First-principles data

Compound; Case; Method; Remark; Transition level above valence band of amorphous InGaZnO4 (+2/+1) [eV]; Transition level above valence band of amorphous InGaZnO4 (+1/0) [eV]
V_O + 2 Cl near the amorphous SiO₂/amorphous InGaZnO₄ interface, model 2; a-InGaZnO₄ side of interface 1, d = 1.2 Å; DFT-HSE06; "one site in one model; a metastable level; includes a wider rearrangement of the stack; this method missed its lab check"; 1.89; 0.64